First-principles data

| compound | symmetry | method | formation energy per atom [eV/atom] |
|---|---|---|---|
| trigonal Sr$_3$PbHf$_2$O$_9$ | P$\bar{3}$m1, No. 164 | MACE-MPA-0 (machine-learned potential) | -2.9 |